Calculations on BiLiOSe (space group P4/nmm) with SevenNet-l3i5 (machine-learned potential) yield a V/N of 18.1 Å3/atom.
Calculations on NiAgAl₃ intermetallic (space group Cm) with DFT-r2SCAN yield a V/N of 15.1 Å3/atom.